DFT results

amorphous InGaZnO_x (In/Ga/Zn molar ratio 1/4/1), Ga atom (bonded to 4 O; 3.13 Å from the defect) at an O vacancy holding two H (charge 0; as two H on metals; the missing O was bonded to 3 Ga and 1 Zn; nearest metals Ga at 1.7 Å, Ga at 2.0 Å, Ga at 2.4 Å, Zn at 2.7 Å and Ga at 3.5 Å) by DFT-r2SCAN (remark: such values missed their lab check; a learned potential made the glass) -> ⁷¹Ga NMR quadrupolar coupling parameter C_Q 8.9 MHz, electric-field-gradient (EFG) asymmetry η 0.39
amorphous ternary oxide containing gallium and zinc in a mole ratio of 5 to 1, Ga atom (bonded to 5 O; 3.38 Å from the defect) at an O vacancy (charge +2; the missing O was bonded to 2 Ga and 1 Zn; nearest metals Ga at 1.6 Å, Ga at 2.4 Å, Zn at 2.8 Å, Ga at 3.4 Å and Ga at 3.6 Å) by DFT-r2SCAN (remark: such values missed their lab check; a learned potential made the glass) -> ⁷¹Ga NMR quadrupolar coupling parameter C_Q 5.6 MHz, electric-field-gradient (EFG) asymmetry η 0.54
low-density non-crystalline InGaZnO4 (mass density 5.24 g/cm³), Ga atom (bonded to 4 O; 3.41 Å from the defect) at an O vacancy holding two H (charge 0; as two H on metals; the missing O was bonded to 1 In, 1 Ga and 1 Zn; nearest metals Ga at 1.7 Å, Zn at 2.0 Å, In at 2.6 Å, Zn at 3.0 Å and In at 3.6 Å) by HSE06 on r2SCAN geometries (remark: such values missed their lab check; a learned potential made the glass; includes a lasting rearrangement of the glass) -> ⁷¹Ga NMR quadrupolar coupling parameter C_Q 22.1 MHz
amorphous InGaZnO_x (In/Ga/Zn molar ratio 3/2/1), Ga atom (bonded to 4 O; 3.41 Å from the defect) at interstitial H (charge +1; as a hydroxyl; nearest metals Ga at 2.4 Å, In at 2.6 Å, Ga at 2.7 Å, Ga at 2.7 Å and In at 3.2 Å) by HSE06 on r2SCAN geometries (remark: such values missed their lab check; a learned potential made the glass; the sign means little, as η is near 1) -> ⁷¹Ga NMR quadrupolar coupling parameter C_Q -24.2 MHz
amorphous In-Ga oxide (In:Ga = 1:5), Ga atom (bonded to 5 O; 3.70 Å from the defect) at an O vacancy holding one H (charge +1; as H on metal; the missing O was bonded to 3 Ga; nearest metals Ga at 1.9 Å, Ga at 2.1 Å, Ga at 2.4 Å, Ga at 3.4 Å and Ga at 3.6 Å) by DFT-r2SCAN (remark: such values missed their lab check; a learned potential made the glass; includes a lasting rearrangement of the glass) -> ⁷¹Ga NMR quadrupolar coupling parameter C_Q -12.5 MHz, electric-field-gradient (EFG) asymmetry η 0.79
amorphous Ga2O3, Ga atom (bonded to 5 O at 1.86 to 2.05 Å), defect-free, quenched sample 7 by HSE06 on r2SCAN geometries (remark: such values missed their lab check; a learned potential made the glass) -> ⁷¹Ga NMR quadrupolar coupling parameter C_Q -14.6 MHz
amorphous InGaZnO_x (In/Ga/Zn molar ratio 2/3/1), Ga atom (bonded to 4 O at 1.80 to 1.86 Å) (the higher in coupling of 2 such), defect-free, quenched sample 7 by DFT-r2SCAN (remark: such values missed their lab check; a learned potential made the glass) -> ⁷¹Ga NMR quadrupolar coupling parameter C_Q 18.8 MHz, electric-field-gradient (EFG) asymmetry η 0.79
amorphous ternary oxide containing gallium and zinc in a mole ratio of 2 to 1, Ga atom (neighbours O at 1.78, 1.87, 1.87 and 1.94 Å; nearest metal Zn at 2.83 Å; 1.91 Å from the defect) at an O vacancy (charge +2; the missing O was bonded to 3 Ga; nearest metals Ga at 1.7 Å, Ga at 1.9 Å, Ga at 2.5 Å, Ga at 3.3 Å and Zn at 3.3 Å) by HSE06 on r2SCAN geometries (remark: such values missed their lab check; a learned potential made the glass; includes a lasting rearrangement of the glass) -> ⁷¹Ga NMR quadrupolar coupling parameter C_Q 13.9 MHz, electric-field-gradient (EFG) asymmetry η 0.72
amorphous InGaZnO_x (In/Ga/Zn molar ratio 1/2/1), Ga atom (bonded to 4 O; 1.93 Å from the defect) at an O vacancy (charge +2; the missing O was bonded to 1 In, 1 Ga and 1 Zn; nearest metals Ga at 1.9 Å, Zn at 2.1 Å, In at 3.0 Å, In at 3.1 Å and In at 3.4 Å) by HSE06 on r2SCAN geometries (remark: such values missed their lab check; a learned potential made the glass; the structure isn't a minimum in HSE06; includes a lasting rearrangement of the glass) -> ⁷¹Ga NMR quadrupolar coupling parameter C_Q -19.9 MHz
amorphous ternary oxide containing indium and gallium in a mole ratio of 1 to 2, Ga atom (bonded to 5 O at 1.84 to 2.25 Å), defect-free, quenched sample 7 by DFT-r2SCAN (remark: such values missed their lab check; a learned potential made the glass) -> ⁷¹Ga NMR quadrupolar coupling parameter C_Q 18.0 MHz, electric-field-gradient (EFG) asymmetry η 0.28
amorphous Ga-Zn oxide (Ga:Zn = 1:2), Ga atom (bonded to 4 O; 3.67 Å from the defect) at an O vacancy holding one H (charge -1; as H on metal; the missing O was bonded to 3 Ga; nearest metals Ga at 1.5 Å, Ga at 1.9 Å, Ga at 2.0 Å, Zn at 2.5 Å and Zn at 3.4 Å) by DFT-r2SCAN (remark: such values missed their lab check; a learned potential made the glass; it may ionize in a larger cell; metals trap two of the electrons, and in HSE06 such forms are almost never as stable as charge +1; the sign means little, as η is near 1) -> ⁷¹Ga NMR quadrupolar coupling parameter C_Q -8.2 MHz, electric-field-gradient (EFG) asymmetry η 0.90
amorphous In-Ga-Zn oxide (In:Ga:Zn = 1:3:2), Ga atom (bonded to 4 O; 3.54 Å from the defect) at an O vacancy with one H 2.5 Å away (charge -1; as H on metal; the missing O was bonded to 2 In, 1 Ga and 1 Zn; the metals nearest to the vacant site are In at 1.8 Å, In at 1.9 Å, Ga at 2.3 Å, Zn at 2.5 Å and Zn at 3.7 Å) by DFT-r2SCAN (remark: such values missed their lab check; a learned potential made the glass; metals trap two of the electrons, and in HSE06 such forms are almost never as stable as charge +1) -> ⁷¹Ga NMR quadrupolar coupling parameter C_Q -8.8 MHz, electric-field-gradient (EFG) asymmetry η 0.80
amorphous InGaZnO_x (In/Ga/Zn molar ratio 3/1/1), Ga atom (bonded to 4 O; to 5 O without the defect; 3.86 Å from the defect) at an O vacancy holding two H (charge 0; as two H on metals; the missing O was bonded to 2 In and 1 Ga; nearest metals In at 1.8 Å, Ga at 2.0 Å, In at 2.9 Å, Zn at 3.1 Å and In at 3.3 Å) by DFT-r2SCAN (remark: such values missed their lab check; a learned potential made the glass; includes a lasting rearrangement of the glass) -> ⁷¹Ga NMR quadrupolar coupling parameter C_Q -28.2 MHz, electric-field-gradient (EFG) asymmetry η 0.50
amorphous ternary oxide containing gallium and zinc in a mole ratio of 1 to 1, Ga atom (bonded to 4 O; 3.57 Å from the defect) at an O vacancy holding one H (charge -1; as H on metal; the missing O was bonded to 2 Ga and 1 Zn; nearest metals Ga at 1.4 Å, Ga at 2.0 Å, Zn at 2.0 Å, Ga at 3.3 Å and Ga at 3.5 Å) by LAK on r2SCAN geometries (remark: such values missed their lab check; a learned potential made the glass; metals trap two of the electrons; includes a lasting rearrangement of the glass) -> ⁷¹Ga NMR quadrupolar coupling parameter C_Q -9.3 MHz